First-principles data

a substrate-free HfO2 film 6 cation layers thick, cut parallel to the (010) plane of the antipolar Pbca crystal (Miller indices referred to a 10.0 × 5.2 × 5.0 Å cell, under +1.5% biaxial strain, clean surfaces) was studied in one-shot HSE06 on r2SCAN+rVV10 orbitals and geometries (remark: not checked against measurements), where its E_surf (mean of both faces, relative to the equally strained crystal) equals 1.55 J/m2, its energy relative to the unstrained bulk monoclinic (P21/c) phase equals 492.4 meV per cation and its energy of the bulk counterpart under the same strain above the strain-free bulk P21/c phase equals 73.2 meV per cation. an unsupported (111) nanosheet comprising 5 cationic layers of orthorhombic Pca21-Hf0.5Zr0.5O2 (2 H2O adsorbed per side and 1 H⁺ moved to the negative side from the positive side for every 45 Å², alternately stacked Hf and Zr planes, polar direction parallel to c) was studied in one-shot HSE06 on r2SCAN+rVV10 orbitals and geometries (remark: not checked against measurements), where its E_surf (mean of both faces, relative to the crystal and free H2O at 0 K) equals 0.36 J/m2, its E − E_ref (ref.: bulk monoclinic P21/c with isolated H2O at 0 K) equals 169.1 meV per cation, its relative energy of the parent bulk polymorph, referenced to bulk monoclinic P21/c equals 66.1 meV per cation and its cumulative H2O adsorption energy per cell on the initially bare film (negative if energetically favoured) equals -5.280 eV. Within HSE06 on r2SCAN+rVV10 geometries, a T-phase (P42/nmc) ZrO2 (001) film with 6 layers of metal ions and vacuum on both sides (indices based on a 3.6 × 3.6 × 5.2 Å unit cell, +3% in-plane biaxial strain, no adsorbates, symmetry imposed) (remark: not checked against measurements; keeps its phase only while its symmetry is held) is found to have an E_surf (mean of both faces, relative to the equally strained crystal) of 1.26 J/m2, an energy relative to the unstrained bulk monoclinic (P21/c) phase of 573.6 meV per cation and a magnitude of the vacuum-level offset between the two faces of 0.00 eV.